Computed values

formula, symmetry, case, functional, remark, result
monoclinic HfO2, -, "N-H pair (N(i)–H(i)), M_tot = 1 μ_B at q = +1, M_tot = 0 μ_B at q = 0, metastable state at q = 0", DFT-HSE06, one charge is never the lowest (negative U); such energies were too low in their lab check, "E_em^vert (e⁻ capture, initial q = +1) 2.08 eV; E_opt (vertical), electron photoionization to the conduction band from charge 0 4.99 eV"
α-quartz SiO2, "P3221, No. 154", "vacancy-P pair (Vac(O)–P(Si)), M_tot = 1 μ_B at q = +2, M_tot = 0 μ_B at q = +1, metastable state at q = +1", DFT-r2SCAN, such energies were too low in their lab check, "E_em^vert (e⁻ capture, initial q = +2) 3.63 eV; vertical absorption energy for exciting a valence band electron to the defect at charge +2 2.98 eV"
c-Si, -, "H-Zn pair (H(i)–Zn(Si)), overall spin moment 1 μB when the defect charge is 0, 0 μB when it is -1", DFT-HSE06, such energies were too low in their lab check, "E_em^vert (e⁻ capture, initial q = 0) 0.72 eV; vertical absorption energy for exciting a valence band electron to the defect at charge 0 0.42 eV"